4H-silicon carbide (#186), substitutional vanadium impurity at the Si site, 4H, Si(k) site, charge state -1, 2 unpaired electrons, free-carrier scattering neglected, defect concentration 1 × 10²⁰ cm⁻³ by r2SCAN + T-matrix and Boltzmann transport (remark: this method missed its lab check on dopants that give free carriers; the defect's scattering is probably a little low; leaves out scattering by the defect's spin or reorientation) => mean phonon-defect scattering rate from the force-constant change alone (2 THz) 0.14 ns⁻¹, mean phonon-defect scattering rate from the force-constant change alone (3 THz) 0.74 ns⁻¹, mean phonon-defect scattering rate from the force-constant change alone (4 THz) 2.8 ns⁻¹, mean phonon-defect scattering rate from the force-constant change alone (6 THz) 62 ns⁻¹, mean phonon-defect scattering rate from the force-constant change alone (8 THz) 120 ns⁻¹, mean phonon-defect scattering rate from the force-constant change alone (12 THz) 47 ns⁻¹